{"formula": "monoclinic MnAlO(PO4)", "sg": "P21/c", "xc": "r2SCAN+U", "stiffness coefficient c44 [GPa]": 41.9, "stiffness coefficient c55 [GPa]": 27.4, "stiffness coefficient c66 [GPa]": 48.4, "stiffness coefficient c15 [GPa]": 7.9, "stiffness coefficient c25 [GPa]": -0.7, "stiffness coefficient c35 [GPa]": 17.9}
{"formula": "rhombohedral La3Zn2Al7", "sg": "R-3m", "xc": "DFT-r2SCAN", "stiffness coefficient c11 [GPa]": 147, "stiffness coefficient c12 [GPa]": 36.1, "stiffness coefficient c13 [GPa]": 43.3, "stiffness coefficient c33 [GPa]": 148, "stiffness coefficient c44 [GPa]": 63.0, "stiffness coefficient c14 [GPa]": -7.0}
{"formula": "monoclinic Ca6O5F", "sg": "C2/m", "xc": "DFT-r2SCAN", "stiffness coefficient c11 [GPa]": 197, "stiffness coefficient c12 [GPa]": 54.1, "stiffness coefficient c13 [GPa]": 58.7, "stiffness coefficient c22 [GPa]": 199, "stiffness coefficient c23 [GPa]": 59.3, "stiffness coefficient c33 [GPa]": 194}
{"formula": "monoclinic Fe3Se4 (triiron tetraselenide)", "sg": "C2/m", "xc": "DFT-r2SCAN", "stiffness coefficient c44 [GPa]": 34.0, "stiffness coefficient c55 [GPa]": 20.2, "stiffness coefficient c66 [GPa]": 11.8, "stiffness coefficient c15 [GPa]": 7.5, "stiffness coefficient c25 [GPa]": 11.7, "stiffness coefficient c35 [GPa]": 25.0}
{"formula": "cubic Sr2ZrRuO6", "sg": "Fm-3m", "xc": "DFT-r2SCAN", "stiffness coefficient c11 [GPa]": 353, "stiffness coefficient c12 [GPa]": 93.1, "stiffness coefficient c44 [GPa]": 65.4}
{"formula": "monoclinic LiBaB3S6", "sg": "Cc", "xc": "DFT-r2SCAN", "stiffness coefficient c46 [GPa]": 2.9}
{"formula": "hexagonal SrRh6As4", "sg": "P-6m2", "xc": "DFT-r2SCAN", "stiffness coefficient c11 [GPa]": 281, "stiffness coefficient c12 [GPa]": 119, "stiffness coefficient c13 [GPa]": 141, "stiffness coefficient c33 [GPa]": 250, "stiffness coefficient c44 [GPa]": 58.6}
{"formula": "rhombohedral MgTeO3·6H2O", "sg": "R3", "xc": "r2SCAN+rVV10", "stiffness coefficient c15 [GPa]": -2.4}